{"compound": "baddeleyite (ZrO2)", "system": "pair made of O-site F and Zr-site Ga, charge -2, on the O site with 3 Zr at 2.05 to 2.16 Å, atom: Zr with 6 O at 2.05 to 2.25 Å and 1 F at 2.21 Å, 2.2 Å from the defect", "method": "r2SCAN meta-GGA", "ground-state Bader charge of Zr [e]": 2.67, "Bader charge difference Δq of Zr (defective minus pristine crystal) [e]": 0.00}
{"compound": "amorphous Ru50Ti50 with one added Zr atom", "system": "initial guess: largest voids, structure relaxed, mean across sites", "method": "r2SCAN meta-GGA", "remark": "a learned potential made the glass", "Q_B(Zr) at the TS of the lowest-E_a hop [e]": 1.10, "Bader atomic volume of Zr at the saddle point of the lowest-barrier jump [Å3]": 14.6, "magnetic moment of Zr at the saddle point of the lowest-barrier hop [Bohr magnetons]": 0, "nearest-neighbor distance of Zr at the saddle point of the lowest-barrier hop [Å]": 2.50}
{"compound": "tetragonal MoSi2", "space_group": "I4/mmm", "system": "vacancy-assisted Zr migration, Mo-site substitutional–vacancy pair, vacancy also on the Mo site", "method": "r2SCAN meta-GGA", "net atomic charge of Zr from Bader analysis, lowest-energy state [e]": 1.19, "local magnetic moment on Zr in the most stable configuration [Bohr magnetons]": 0, "relaxation volume in the lowest-energy state [Å3]": 5.1, "shortest Zr–Si interatomic distance in the most stable configuration [Å]": 2.64, "shortest Zr–Mo interatomic distance in the most stable configuration [Å]": 3.21}
{"compound": "hexagonal TaB2", "space_group": "P6/mmm", "system": "vacancy-assisted Zr migration, Ta-site substitutional–vacancy pair, vacancy also on the Ta site", "method": "r2SCAN meta-GGA", "net atomic charge of Zr from Bader analysis, lowest-energy state [e]": 1.64, "local magnetic moment on Zr in the most stable configuration [Bohr magnetons]": 0, "relaxation volume in the lowest-energy state [Å3]": -1.4, "shortest Zr–B interatomic distance in the most stable configuration [Å]": 2.45, "shortest Zr–Ta interatomic distance in the most stable configuration [Å]": 3.10}
{"compound": "cubic Mo3Al", "space_group": "Pm-3n", "system": "Al-site Zr", "method": "r2SCAN meta-GGA", "Bader charge on Zr [e]": 1.19, "Zr site moment, m(Zr) [Bohr magnetons]": 0, "Ω_rel [Å3]": 8.7, "minimum Zr-Mo distance [Å]": 2.82}
{"compound": "trigonal W2C", "space_group": "P-31m", "system": "W-site Zr", "method": "r2SCAN meta-GGA", "Bader charge on Zr [e]": 1.64, "Zr site moment, m(Zr) [Bohr magnetons]": 0, "Ω_rel [Å3]": 4.9, "minimum Zr-C distance [Å]": 2.19}
{"compound": "orthorhombic Hf0.5Zr0.5O2 between W(001) electrodes", "system": "Zr atom (bonded to 5 O at 2.03 to 2.33 Å and 1 H at 2.11 Å; bonded to the added H; 3.0 Å into the orthorhombic Hf0.5Zr0.5O2 from the electrode's outer plane that the polarization points away from) at interstitial H (1.5 Å into the orthorhombic Hf0.5Zr0.5O2 from the electrode's outer plane that the polarization points away from) in a stack", "method": "r2SCAN meta-GGA", "remark": "one small model of the interface", "Bader charge on Zr in the ground state [e]": 2.40, "occupancy gain of the atom carrying the core hole (states within about ±1 eV of E_F)": 0.92}
{"compound": "bare m-HfO2(-111) surface", "system": "Zr atom (in C9H17N2Zr; bonded to 2 N and 5 C, and to 2 O of the surface) of the adsorbed product of the step ZrCp(NMe2)3 → Zr(C5H5)(NMe2)2* + NMe2*, θ = 0.76 nm⁻²", "method": "r2SCAN on r2SCAN+rVV10 geometries", "remark": "the product may have lower forms", "Bader charge on Zr in the ground state [e]": 2.33, "Zr Bader charge (core-hole state, incl. hole charge) [e]": 2.21, "increase in the adsorbate's Bader electron population with the core hole (an overestimate of the charge transfer)": 0.38}
{"compound": "silanol-terminated SiO2 (α-cristobalite, (101) face) with 4.9 single ≡Si–OH sites per nm²", "system": "Zr atom (in C9H17N2O3Zr; bonded to 2 N and 3 C, and to O of the surface) of the adsorbed product of the step O-Zr(C5H5)(NMe2)2* + O3 → O-Zr(NMe2)2(C5H5O3)* (earlier: ZrCp(NMe2)3 binds at O-H and loses NMe2 as HNMe2), θ = 0.61 nm⁻²", "method": "r2SCAN on r2SCAN+rVV10 geometries", "remark": "the product may have lower forms", "Bader charge on Zr in the ground state [e]": 2.30, "Zr Bader charge (core-hole state, incl. hole charge) [e]": 2.19, "increase in the adsorbate's Bader electron population with the core hole (an overestimate of the charge transfer)": 0.18}
{"compound": "an extra Zr atom in amorphous Ni50Zr50", "system": "relaxed from the largest voids, mean over sites", "method": "r2SCAN meta-GGA", "remark": "a learned potential made the glass", "Bader partial charge of zirconium at rest, not at the saddle point [e]": 0.89, "volume assigned to zirconium at rest by Bader partitioning of the charge density [Å3]": 16.9, "atomic magnetic moment of Zr at a local energy minimum [Bohr magnetons]": 0, "distance from Zr to its nearest neighbor at rest [Å]": 2.50}
{"compound": "BAs", "space_group": "F-43m", "system": "Zr on B's site at the coherent twin boundary on (111), a rotation twin, charge +1", "method": "r2SCAN (VASP)", "net atomic charge of Zr from Bader analysis, site nearest the fault plane [e]": 1.6, "minimum Zr–As separation for the site nearest the fault plane [Å]": 2.432, "off-site shift Δr(Zr) at the site closest to the fault [Å]": 1.00, "Q_Bader(Zr), far from the fault [e]": 1.6, "distance from Zr to its nearest As neighbor in the bulk-like region far from the fault [Å]": 2.433, "Zr off-site displacement (far from the fault plane) [Å]": 1.00}
{"compound": "cubic Sc2O3", "system": "Sc-site Zr, charge -1, on the Sc site with 6 O at 2.08 to 2.16 Å, atom: Zr with 6 O at 2.07 to 2.35 Å, part of the defect", "method": "r2SCAN meta-GGA", "ground-state Bader charge of Zr [e]": 2.00}
{"compound": "one Zr atom on a substrate-free InSe single layer with an isolated Se vacancy in the uppermost Se plane", "system": "adsorption site on approach from below", "method": "r2SCAN+rVV10", "Bader charge of Zr [e]": 1.61, "atomic moment of zirconium by Hirshfeld analysis [Bohr magnetons]": 0.00, "M_tot [Bohr magnetons]": 0.0, "minimum Zr–Se distance [Å]": 2.51, "minimum Zr–In distance [Å]": 2.84}